Calculated properties

## bare Ge(100), with buckled dimers (p(2×2)), band of the skeletal bend at N bonded to two C, Ge and Hf (mixed with the skeletal bend at Ge bonded to three Ge and N; rock of CH3 bonded to C; the highest in wavenumber of 3 such; one mode per cell) at the reacting site after the step Hf(NEtMe)4 → Hf(NEtMe)3* + NEtMe*, 1.3 nm² cell
DFT-PBEsol results
remark: another conformer than in r2SCAN+rVV10; the product may have lower forms
harmonic wavenumber: 540 cm-1

## zinc-blende GaAs in F-43m, O on As's site next to Sn on Ga's site, charge +1, spin 1/2, about C3v symmetry, nucleus: Sn with 3 As at 2.61 Å and 1 O at 2.97 Å, part of the defect and with the most spin
PBEsol on HSE06 geometries results
remark: this charge is never the stable one
net spin on the atom (in its Voronoi cell): 0.306 electrons

## hydrolysis of the Si–O bond of Si(OH)₃-OH in aqueous solution, no added explicit water, 1 mol L⁻¹ etchant, associative reaction path
ωB97M-V/C-PCM//B3LYP-D4 results
remark: this method missed its lab check
Gibbs energy of the reactant complex relative to the separated reactants (25 °C): 4.5 kJ/mol
Gibbs energy of the first transition state relative to the separated reactants (Si-O forms, 25 °C): 110.9 kJ/mol
Gibbs energy of the intermediate relative to the separated reactants (adduct, 25 °C): 106.4 kJ/mol
Gibbs energy of the second transition state relative to the separated reactants (Si-O breaks and H transfer, 25 °C): 138.2 kJ/mol
Gibbs energy of the product complex relative to the separated reactants (25 °C): 6.0 kJ/mol

## α-cristobalite SiO₂(101) with a trimethylsiloxy grafting density of 2.4 nm⁻² and 2.4 OH groups per nm², band of the Si-O stretch of O bonded to Hf and Si (mixed with the Hf-O stretch of O bonded to Hf and Si; one mode per cell) at the reacting site after the step O-H* + HfCl4 → O-HfCl3* + HCl, computational cell 1.6 nm² in area
r²SCAN+rVV10 results
remark: not checked against measurements; one of several forms of this termination; the product may have lower forms
infrared intensity (per cell, field normal to the surface): 250 km/mol

## perovskite SrZrO3 with 2 Ga for Zr and 1 O vacancy in 8 formula units, lowest arrangement found, stress-free, space group Amm2, pseudocubic axes a ≤ b ≤ c
DFT (LDA) results
remark: not checked against measurements; its symmetry isn't settled
lattice constant a: 4.001 Å
lattice constant b: 4.001 Å
lattice constant c: 4.011 Å
volume per formula unit: 64.20 Å³
mean bond angle at the anions that join octahedra: 158.2 degrees
largest deviation of a cell angle from 90°: 0.1 degrees

## amorphous Ga-Zn-O with Ga:Zn = 1:5, H atom (neighbours Zn at 1.77 Å (which has 2 O), Zn at 1.80 Å (3 O); nearest O at 2.60 and 2.70 Å) at an O vacancy with one H 2.3 Å away (charge -1; as H on metal; the missing O was bonded to 1 Ga and 3 Zn; the metals nearest to the vacant site are Zn at 1.3 Å, Ga at 1.5 Å, Zn at 2.0 Å, Zn at 2.4 Å and Zn at 3.5 Å)
HSE06 on r²SCAN geometries results
remark: such values missed their lab check, which had only other elements; a learned potential made the glass; metals trap two of the electrons, and in HSE06 such forms are almost never as stable as charge +1
quadrupole coupling C_Q of ²H: -0.031 MHz
field-gradient asymmetry η: 0.64

## antipolar orthorhombic Pbca Hf₀.₂₅Zr₀.₇₅O₂ with a titanium cation fraction of 3.12%, stress-free, Zr₂₄Hf₇TiO₆₄ SQS supercell, one configuration
r²SCAN+rVV10 results
volume per cation site: 33.29 Å³

## bulk Al₂O₃ crystal in R-3c, etch reaction 1/2 Al2O3(s) + 3 HCl(g) + 2 N2H4(g) → AlCl3(N2H4)2(g) + 1.5 H2O(g)
r²SCAN+rVV10 results
overall reaction energy per atom removed: -1.45 eV

## complex of added Cl and an As dangling bond (back bonds to two Ga and one In) in the vicinity of the Al₂O₃–In₀.₅Ga₀.₅As(110) interface, 0.6 Å below interface 1 on the In₀.₅Ga₀.₅As side, top Al₂O₃/In₀.₅Ga₀.₅As(110) interface
DFT-r2SCAN results
remark: one site in one model; the defect moves or rebonds away from this site; the site was built around H, so may be tight; a lower structure may be missing; the passivant doesn't stay bonded at the defect; its depth differs with its charge; not checked against measurements
passivation reaction energy (negative if exothermic) exchanging atoms with Cl2 molecules (Fermi level at mid-gap of In0.5Ga0.5As): -1.10 eV
passivation reaction energy (negative if exothermic) from HCl, releasing 1/2 H2 (Fermi level at mid-gap of In0.5Ga0.5As): -0.13 eV

## the aqueous conversion of [Ba(C2HO4)(H2O)7]⁺ (tricapped trigonal prismatic, singlet, ligand bound by 2 carboxyl O, protonated at carboxyl O) to [Ba(C2HO4)(H2O)8]⁺ (tricapped trigonal prismatic, singlet, ligand bound by 1 carboxyl O, protonated at carboxyl O), balanced by liquid water; ligand, in any protonation state: oxalate
ωB97M-V/SMD//B3LYP-D4 with no outer waters results
remark: not checked against measurements
standard Gibbs energy change at 25 °C: 20.4 kJ/mol

## B4 zinc(II) oxide, Sn_Zn–Cu_Zn, charge +2, spin 1/2, about C1 symmetry, nucleus: O with 1 Cu at 1.91 Å and 3 Zn at 1.97 to 2.00 Å, 1.91 Å from the atom with the most spin
r²SCAN on HSE06 geometries results
quadrupole coupling eQVzz/h of ¹⁷O: -2.38 MHz
net spin on the atom (in its Voronoi cell): 0.117 electrons

## wurtzite gallium(III) nitride, V_Ga–Cd_Ga, M_tot = 2 μ_B at q = -2, M_tot = 1 μ_B at q = -3
HISS results
remark: the pair isn't bound at some charges; such values missed their lab check
relaxation energy (charge -2, from the geometry of charge -3): 0.69 eV
Huang Rhys factor (charge -2, from the geometry of charge -3): 16
effective phonon energy (charge -2, along the -2/-3 configuration coordinate): 38 meV
relaxation energy (charge -3, from the geometry of charge -2): 0.74 eV
Huang Rhys factor (charge -3, from the geometry of charge -2): 16
effective phonon energy (charge -3, along the -2/-3 configuration coordinate): 41 meV

## 3C-silicon carbide in F4̄3m, #216, V_C–Al_Si, charge-state-specific ground-state geometry
DFT-HSE06 results
remark: not checked against measurements
change in formation energy at a hydrostatic volume change of -1.5% (charge +1, Fermi level at the valence band top): 28 meV
change in formation energy at a hydrostatic volume change of +1.5% (charge +1, Fermi level at the valence band top): -38 meV
change in formation energy at -2% biaxial strain in the (001) plane in the most favourable orientation (charge +1, Fermi level at the valence band top): 89 meV
change in formation energy at +2% biaxial strain in the (001) plane in the most favourable orientation (charge +1, Fermi level at the valence band top): 42 meV
change in formation energy at -1% strain under uniaxial stress along [110] in the most favourable orientation (charge +1, Fermi level at the valence band top): 70 meV
change in formation energy at +1% strain under uniaxial stress along [110] in the most favourable orientation (charge +1, Fermi level at the valence band top): 8 meV

## H in-diffusion at Co/Si-terminated CoSi(100), most weakly bound atom of a 10.3 atoms/nm² H adlayer (8 per cell), the rest remaining adsorbed, from its most stable subsurface site within 2.15 Å of the surface to its most stable site at a depth of 2.15–4.3 Å
r²SCAN+rVV10 on rescaled rev-vdW-DF2 geometries results
remark: not checked against measurements; the slab may have a lower magnetic state; metastable, as a structure with two adatoms bonded lies lower; a lower minimum on the outer side makes the barrier from there higher; not the effective barrier, as the route passes a lower minimum that would trap the atom
energy of the saddle point relative to the starting site (without zero-point energy): 0.80 eV

## AlMo₃ in Pm3̄n, #223, zirconium diffusion via vacancies, Mo-site substitutional–vacancy pair, vacancy also on the Mo site
DFT-r2SCAN results
remark: not checked against measurements; an upper bound; activation energies built on it missed their lab check
migration barrier (in all three dimensions): 4.06 eV
top of the highest hop in which the guest moves (above the lowest guest-vacancy pair): 3.32 eV

## β-Si₃N₄(101̄0) with surface densities of 4.5 nm⁻² for NH₂ and 4.5 nm⁻² for NH, band of the symmetric N-H stretch of hydrogen-bonded NH2 bonded to Si (6 modes per cell) at the reacting site before the step N-H* + HfCl4 → N-HfCl3* + HCl, computational cell 1.3 nm² in area
DFT-PBEsol results
remark: such values missed their lab check in r2SCAN+rVV10
harmonic wavenumber (intensity-weighted mean): 3260 cm-1

## free-standing α-PbO₂-type (Pbcn) GeO₂(100) slab with 6 cation layers, reference cell for hkl: 4.3 × 5.3 × 4.8 Å, adsorbate loading per face: 1 H₂O per 25 Å²
r²SCAN on r²SCAN+rVV10 geometries results
remark: not checked against measurements; sensitive to the arrangement of H
magnitude of the difference between its faces' vacuum levels: 0.00 eV

## a 3-atom Pt cluster on hydroxylated monoclinic HfO2(-111), with 2.3 terminal OH and 2.3 bridging OH per nm², lowest form found, unreacted with the surface
rev-vdW-DF2 results
remark: the same calculation in r2SCAN+rVV10 missed its lab check; the program warned about an electronic state
binding energy per atom against free atoms (positive if bound): 3.96 eV

## Mo(110) surface with θ_O = 0.5 ML in threefold hollow sites and (2×1) order, one impact of a neutral 50 eV Ar atom, incidence angle 0° from the normal, aiming point displaced 0.1 Å from the centre of the widest gap between the outermost atoms, closest approach of the incident line 1.57 Å to Mo 0.1 Å down and 1.60 Å to Mo 0.1 Å down from the top, substrate temperature 0 K, depths taken below the uppermost host atom, with negative values above it
r²SCAN molecular dynamics results
remark: one trajectory, not a mean
gain in potential energy (at 28.3 fs): 22.03 eV
gain in potential energy (at 34.9 fs): 20.35 eV
gain in potential energy (at 39.4 fs): 29.67 eV
gain in potential energy (at 51.9 fs): 17.69 eV
gain in potential energy (at 76.1 fs): 24.69 eV
gain in potential energy (at 110 fs): 31.29 eV

## otherwise clean InP(111)A-2×2, reaction AsH3(g) + Cl* → AsH2* + HCl(g) (exchange with a surface group; the molecule's H atom bonds to the surface group's Cl atom, and the rest of the molecule stays on the surface) at a surface In atom, a neighbouring P bears H, 1.80 nm² cell
transition-state theory on rev-vdW-DF2//r²SCAN+rVV10 results
remark: not checked against measurements; the barrier may be largely the molecule's release from another site; the products lie above the transition state; the saddle may be that of another motion
log10 of the rate of crossing the barrier in s⁻¹ (from the gas at 1 Torr, per free site, 400 °C): -1.5
log10 of the rate of crossing the barrier in s⁻¹ (from the gas at 1 Torr, per free site, 550 °C): -0.6
log10 of the rate of crossing the barrier in s⁻¹ (from the gas at 1 Torr, per free site, 700 °C): 0.1
log10 of the rate constant of crossing the barrier in s⁻¹ (from the adsorbed state, 400 °C): 5.6
log10 of the rate constant of crossing the barrier in s⁻¹ (from the adsorbed state, 550 °C): 6.9
log10 of the rate constant of crossing the barrier in s⁻¹ (from the adsorbed state, 700 °C): 7.9

## gas-phase reaction WBr₃F₂ + HF → WBr₂F₃ + HBr
transition-state theory with Eckart tunneling on ωB97M-V//ωB97X-D3(BJ) results
remark: this method missed its lab check on rates; overstated, as the saddle lies below the reactants; strong spin-orbit coupling is left out
log10 of the reaction probability per collision (100 °C, high-pressure limit): -1.8
log10 of the reaction probability per collision (200 °C, high-pressure limit): -2.3
log10 of the reaction probability per collision (300 °C, high-pressure limit): -2.6
log10 of the reaction probability per collision (400 °C, high-pressure limit): -2.8

## rock-salt magnesia, V_O–Ti_Mg, charge 0, spin 1, about C4v symmetry, nucleus: Mg with 6 O at 2.09 to 2.11 Å, 3.07 Å from the atom with the most spin, mean of 4 alike
DFT-HSE06 results
remark: the isotropic part lacks core polarization
principal ²⁵Mg hyperfine value (smallest in size): -0.18 MHz
principal ²⁵Mg hyperfine value (middle in size): -0.20 MHz
principal ²⁵Mg hyperfine value (largest in size): -0.62 MHz

## MgAl₂O₄ glass, one He atom, at one cell's bottleneck, in a ring of 3 Al, 1 Mg and 4 O atoms, centred 1.68 Å from the nearest atom of the undisturbed glass, closest contact He to Al 1.93 Å, at the transition state
r²SCAN+rVV10 results
remark: a learned potential made the glass
Bader charge of He: -0.06 e
largest displacement of an atom of the glass: 0.32 Å
strain energy of the glass: 0.30 eV

## gas-phase protolysis Pt(MeCp)(CH3)3 + CH3CH(CH3)OH → Pt(CH3CH(CH3)O)(MeCp)(CH3)2 + CH4
ωB97X-D3(BJ) results
reaction entropy at 298 K and 1 bar: -57.7 J/(mol K)

## Li-Y co-doped wurtzite ZnO with 8.33% Li and 8.33% Y on the cation sites, 0 GPa, one Zn₄₀Li₄Y₄O₄₈ quasirandom supercell, spatially uniform +P to −P switching through P6_3/mmc
DFT-r2SCAN results
remark: the same calculation in r2SCAN+rVV10 missed its lab check; real films switch at far lower fields
intrinsic coercive field from the path's steepest slope (forward): 11.7 MV/cm
intrinsic coercive field from the path's steepest slope (backward): 12.0 MV/cm

## the gas-phase ligand exchange MoO2(acac)2 + Al(CH3)2Cl → MoO2(acac)Cl + Al(acac)(CH3)2, acac: acetylacetonate
transition-state theory with Eckart tunneling on r²SCAN-D4//ωB97X-D3(BJ) results
remark: not checked against measurements; overstated, as the saddle lies below the reactants
log10 of the rate constant in cm³ molecule⁻¹ s⁻¹ (100 °C, high-pressure limit): -9.6
log10 of the rate constant in cm³ molecule⁻¹ s⁻¹ (200 °C, high-pressure limit): -9.7
log10 of the rate constant in cm³ molecule⁻¹ s⁻¹ (300 °C, high-pressure limit): -10.4
log10 of the rate constant in cm³ molecule⁻¹ s⁻¹ (400 °C, high-pressure limit): -11.2

## W in place of Al at the Σ = 9 (221) symmetric tilt grain boundary (tilt axis [11̄0]) in CsCl-type RuAl, site of lowest segregation energy, one solute atom per 0.80 nm²
DFT-r2SCAN results
shortest W-Ru distance from the solute: 2.49 Å
shortest W-Al distance from the solute: 2.83 Å
Bader charge of the W solute: 0.80 e
Voronoi volume of the W solute: 14.3 Å³

## nickel disilicide in Fm3̄m, #225, neutral V_Si, chemical potentials bounded by the elemental phases or spontaneous vacancy formation, competing compounds not considered
optB86b-vdW on r²SCAN geometries results
remark: not checked against measurements
formation energy (Ni-rich): 0.07 eV
formation energy (Si-rich): 0.56 eV

## the reaction Si3H8* → SiH3SiH2SiH2* + H* on Ni-terminated δ-Ni2Si(100) (axes b < a < c) precovered with 2.9 PF3 per nm², 1.05 nm² cell
harmonic transition-state theory on RPBE//rev-vdW-DF2 results
remark: the layer rearranges into a higher form than its reference, and a lower one may exist; an adsorbate has partly split
log10 of the backward rate constant in s⁻¹ (300 °C, per site at unit coverages): 11.0

## amorphous In-Ga-Zn-O (In:Ga:Zn = 5:1:3), Zn atom (bonded to 4 O and 1 H; to 5 O without the defect; 1.72 Å from the defect) at an O vacancy holding two H (charge 0; as two H on metals; the missing O was bonded to 2 In, 1 Ga and 1 Zn; nearest metals Zn at 2.1 Å, Ga at 2.1 Å, In at 2.2 Å, In at 2.3 Å and In at 3.4 Å)
LAK on r²SCAN geometries results
remark: such values missed their lab check; a learned potential made the glass
quadrupole coupling C_Q of ⁶⁷Zn: 15.5 MHz

## bulk GaP (F-43m) in which 1.56% of the phosphorus sites are occupied by silicon (impurity density 3.9×10²⁰ cm⁻³), periodic charge-neutral doping, pristine r2SCAN lattice constants, SOC not included
DFT-r2SCAN results
remark: the same calculation in HSE06 missed its lab check
calculated change in the band gap on doping (between the host-like band edges): -0.093 eV

## amorphous Ga-Zn-O with Ga:Zn = 5:1, Zn atom (bonded to 4 O; 3.79 Å from the defect) at an O vacancy holding one H (charge +1; as H on metal; the missing O was bonded to 2 Ga and 1 Zn; nearest metals Ga at 1.8 Å, Ga at 2.2 Å, Zn at 2.4 Å, Ga at 2.9 Å and Ga at 3.1 Å)
DFT-r2SCAN results
remark: such values missed their lab check; a learned potential made the glass
quadrupole coupling C_Q of ⁶⁷Zn: -19.8 MHz
field-gradient asymmetry η: 0.05